Simulation summary

Crystal, Symmetry, System, Theory, Remark, E_form [eV]
Au₄YMg₂Sr, R3̄m, "neutral antisite Au on the Mg sublattice, 32-atom cell, from the pure elements", OFR2, doubtful: it includes the strain energy of another functional's geometry, 0.2